First-principles data

| crystal | symmetry | system | theory | remark | result | measured |
|---|---|---|---|---|---|---|
| NiMn2SnO6 | R3 | - | BLYP | not the ground state | magnetic moment 0.9 μB/atom | - |
| D022 VPt3 | I4/mmm | -3% uniaxial strain along [110], other dimensions held | PBEsol | - | mean nearest-neighbour (NN) spacing 2.635 Å; shortest V nearest-neighbour distance 2.635 Å; longest V–neighbour distance in the first coordination sphere 2.722 Å | - |
| K2Co3ZrF12 | R-3m | - | PBE+U | - | maximum spin magnetic moment on a single atom 2.790 μB | - |
| NbNi9Ga2 | P4/mmm | - | PET-OMat-S (machine-learned potential) | - | elastic constant C44 121.5 GPa; Voigt-Reuss-Hill Poisson ratio ν_VRH 0.296; longitudinal sound velocity v_l (polycrystalline) 5.871 km/s; aggregate shear-wave velocity V_S 3.160 km/s; elastic-constant Debye temperature T_D 462.4 K | - |
| AlCu | P-6m2 | in the unit cell of TiCu | PBE | - | calculated energy gap 0.0 eV | unstrained AlCu (body-centered orthorhombic): band gap = 0 eV (metallic, no gap) |
| CuO | P42/mmc | - | LDA | - | frequency of the lowest Γ-point optical mode (negative values denote imaginary frequencies) 175.7 cm^-1 | - |
| TiOHCl | Pmm2 | - | SevenNet-0 (machine-learned potential) | - | volume per atom 13 A^3/atom | - |
| HfTiO4 | I41md | +0.75% biaxial strain in the (001) plane | SevenNet-0 (machine-learned potential) | - | volume per atom 12 A^3/atom | - |